a-La₂Si₂O₇ on a 4H-SiC substrate | r²SCAN with hybrid band edges (remark: a learned potential made the glass; this method failed a lab check: barrier for electrons) | electron injection barrier 1.742 eV
TaPt₃–GaAs(110) interface | r²SCAN with HSE06 band edges (remark: this method failed its lab check) | n-type SBH 0.51 eV | p-type SBH 0.72 eV
Hf₂Ga–Si(110) interface | r²SCAN with HSE06 band edges (remark: this method failed its lab check) | n-type SBH 0.31 eV | p-type SBH 0.81 eV
a-Si₀.₇Al₀.₃O₁.₈₅ on a MoTe₂ monolayer substrate | r²SCAN with hybrid band edges (remark: a learned potential made the glass; this method failed its lab check) | electron injection barrier 2.535 eV | hole injection barrier 5.03 eV
Tl(0001)/polar orthorhombic hafnia-type ZrO₂(210) interface | r²SCAN+rVV10 with HSE06 band edges | n-type SBH 1.66 eV
Hf₂Pd–AlN(0001̄) interface | r²SCAN with HSE06 band edges (remark: this method failed its lab check) | n-type SBH 1.88 eV | p-type SBH 3.73 eV
Hf–BAs(001) interface | r²SCAN with HSE06 band edges (remark: this method failed a lab check: a barrier's change between two contacts on one III–V crystal; this method failed a lab check: a barrier's change between two nitrides or other such compounds on Si or Ge) | n-type SBH 1.28 eV | p-type SBH 0.48 eV
VPt–InAs(100) interface | r²SCAN with HSE06 band edges (remark: this method failed its lab check) | n-type SBH -0.23 eV | p-type SBH 0.48 eV
orthorhombic ZnSiN₂(010) with a hexagonal MoP(101̄0) overlayer | r²SCAN+rVV10 with HSE06 band edges (remark: this method failed a lab check: a barrier's change between two metals on one substrate) | n-type SBH 1.80 eV | p-type SBH 3.08 eV
rhombohedral NaRhO₂(101̄4) with a tetragonal CuAl₂(101) overlayer | r²SCAN+rVV10 with HSE06 band edges (remark: this method failed a lab check: a barrier's change between two metals on one substrate) | n-type SBH 1.25 eV | p-type SBH 2.00 eV
TiAl–Ge(111) interface | r²SCAN with HSE06 band edges (remark: this method failed its lab check) | n-type SBH 0.50 eV | p-type SBH 0.15 eV
orthorhombic As₂O₅(100) with a tetragonal FePt(001) overlayer | r²SCAN+rVV10 with HSE06 band edges (remark: this method failed a lab check: a barrier's change between two metals on one substrate) | n-type SBH 0.52 eV | p-type SBH 3.26 eV
P4/nmm CuMnAs(001) on P21/m HfSe3(101) | r²SCAN+rVV10 with HSE06 band edges (remark: this method failed a lab check: a barrier's change between two metals on one substrate) | n-type SBH 0.78 eV | p-type SBH 0.05 eV
rhombohedral GeTe(112̄0) with a hexagonal TaB₂(101̄1) overlayer | r²SCAN+rVV10 with HSE06 band edges (remark: this method failed a lab check: a barrier's change between two metals on one substrate) | n-type SBH 0.67 eV
La₃In–GaAs(110) interface | r²SCAN with HSE06 band edges (remark: this method failed its lab check) | n-type SBH 0.61 eV | p-type SBH 0.61 eV
YGa–GaN(101̄0) interface | r²SCAN with HSE06 band edges (remark: this method failed its lab check) | n-type SBH 0.92 eV | p-type SBH 2.23 eV
Si(001)/CoSi₂(001) heterointerface having a half plane of Co atoms, with As atoms occupying Si sites, impurity sheet density 1.69×10¹⁴ cm⁻² | r²SCAN (remark: a nearly equal site gives another shift; an idealized interface; this method failed its lab check) | electron SBH 0.35 eV | p-type SBH 0.43 eV
a-Sc₀.₇Si₀.₃O₁.₆₅ on an InGaAs₂ substrate | r²SCAN with hybrid band edges (remark: a learned potential made the glass; this method failed its lab check) | electron injection barrier 3.432 eV | hole injection barrier 2.887 eV
hexagonal LiO(0001) with a hexagonal NbSe₂(0001) overlayer | r²SCAN+rVV10 with HSE06 band edges (remark: this method failed a lab check: a barrier's change between two metals on one substrate) | n-type SBH 3.27 eV | p-type SBH 1.09 eV
rhombohedral Al₆Ge₅(101̄1) with an orthorhombic CuSe₂(010) overlayer | r²SCAN+rVV10 with HSE06 band edges (remark: this method failed a lab check: a barrier's change between two metals on one substrate) | n-type SBH 0.75 eV | p-type SBH 0.06 eV
trigonal MgO₂H₂(0001) with a hexagonal Ti(101̄1) overlayer | r²SCAN+rVV10 with HSE06 band edges (remark: this method failed a lab check: a barrier's change between two metals on one substrate) | n-type SBH 1.53 eV | p-type SBH 5.02 eV
Al₃Sc(111)/La₂O₃(0001) interface | r²SCAN+rVV10 with HSE06 band edges | n-type SBH 1.23 eV
Ir(111)/SrO-terminated SrTiO₃(001) interface | r²SCAN+rVV10 with HSE06 band edges (remark: the interface didn't stay intact) | n-type SBH 1.72 eV
Os(0001)/LaScO₃(001) interface | r²SCAN+rVV10 with HSE06 band edges | n-type SBH 2.37 eV
trigonal HfS₂(0001) with a cubic TbHg(110) overlayer | r²SCAN+rVV10 with HSE06 band edges (remark: this method failed a lab check: a barrier's change between two metals on one substrate; 4f levels left out) | n-type SBH 0.22 eV | p-type SBH 1.63 eV
Nb₃Au–AlP(001) interface | r²SCAN with HSE06 band edges (remark: this method failed its lab check) | n-type SBH 0.55 eV | p-type SBH 1.71 eV
cubic SrS(100) with a cubic ZrC(100) overlayer | r²SCAN+rVV10 with HSE06 band edges (remark: this method failed a lab check: a barrier's change between two metals on one substrate) | n-type SBH 1.69 eV | p-type SBH 1.73 eV
Sn(100) on BaWO4(101) (scheelite structure) | r²SCAN+rVV10 with HSE06 band edges | n-type SBH 2.57 eV
orthorhombic Tl₂BeF₄(100) with a cubic PtAl(111) overlayer | r²SCAN+rVV10 with HSE06 band edges (remark: this method failed a lab check: a barrier's change between two metals on one substrate) | n-type SBH 1.73 eV | p-type SBH 3.34 eV
ScSe–Ga₂AsSb(001) interface | r²SCAN with HSE06 band edges (remark: this method failed its lab check) | n-type SBH 0.11 eV | p-type SBH 0.30 eV
tetragonal MgF₂(101) with a monoclinic Ta₆S(001) overlayer | r²SCAN+rVV10 with HSE06 band edges (remark: this method failed a lab check: a barrier's change between two metals on one substrate) | n-type SBH 2.37 eV | p-type SBH 7.26 eV
Pt3In on InAs(110) | r²SCAN with HSE06 band edges (remark: this method failed its lab check) | n-type SBH -0.33 eV | p-type SBH 0.58 eV